DFT results

w-Ga0.75Sc0.25N:La with La at 16.7% of cation sites, zero pressure, one Ga28Sc12La8N48 SQS by HSE06 hybrid DFT (remark: not checked against measurements) => stiffened longitudinal acoustic velocity along c 6.45 km s⁻¹
wurtzite GaN with Sc on 16.7% of the cation sites, (0001) film at -3% biaxial strain, one quasi-random Ga40Sc8N48 cell by r2SCAN+rVV10 (remark: not checked against measurements) => stiffened longitudinal acoustic velocity along c 8.13 km s⁻¹